DFT results

DFT (r2SCAN) run on C: diamond with 4 H added, in charge state −1, structure dd8465 finished: E − E_initial = -1.77 eV
DFT (r2SCAN) run on HfO2: monoclinic HfO2 with 1 N, 1 Si and 1 H added, and 1 O removed, in charge state +2, structure e8befc finished: E − E_initial = -1.90 eV
PBEsol run on 4H-SiC with the addition of 2 Cl and 1 H (q = +2, structure 772545) finished: E − E_initial = -2.01 eV
PBEsol run on GaAs: GaAs with 1 As, 1 Zn and 1 H added, and 2 Ga removed, in charge state −2, structure 18fff3 finished: E − E_initial = 0.02 eV